Simulation summary

DD-PBE0 on HSE06 geometries run on m-hafnia, S–Nb defect pair (SO–NbHf), charge -1, spin 1, on the O site with 3 Hf at a mean 2.08 Å, about C1 symmetry, nucleus: S with 1 Nb at 2.34 Å, 3 Hf at 2.37 to 3.06 Å and 1 O at 2.69 Å, part of the defect, 2.34 Å from the atom with the most spin finished: ³³S nuclear quadrupole coupling constant = -7.03 MHz, Voronoi atomic spin population ρ = 0.052 electrons
r²SCAN on HSE06 geometries run on 4H-silicon carbide, vacancy–S defect pair (VSi–SC), 4H polytype, charge +1, spin 3/2, on the hexagonal site of Si and the quasi-cubic site of C, about Cs symmetry, nucleus: S with 3 Si at 2.19 to 2.20 Å, part of the defect, 3.01 Å from the atom with the most spin (remark: a state with opposed spins is lower; the ground state is unsure) finished: ³³S nuclear quadrupole coupling constant = 7.20 MHz, Voronoi atomic spin population ρ = 0.101 electrons